DFT results

Cu (space group Fm-3m), Mn-N pair (Mn on Cu's site and interstitial N), 108-site supercell, 1.85 Å apart, sharing 4 host neighbours, N beside 5 Cu by r²SCAN -> change in the relaxation volume on pairing -1.2 Å³, largest displacement of a host atom 0.15 Å, Bader charge of Mn 0.82 e, shortest Mn-Cu distance 2.51 Å, displacement of Mn off the lattice site 0.10 Å, Bader charge of N -1.26 e